formula & space group & method & result \\
\hline
Sr$_3$In$_3$Ga$_2$ & Cmcm & r²SCAN & permittivity at 633 nm (ε1) 3.6; permittivity at 633 nm (ε2) 26 \\
Zr$_2$Ti$_4$Ga$_3$N$_3$ & C2/c & r²SCAN & volume 13.7 Å³/atom \\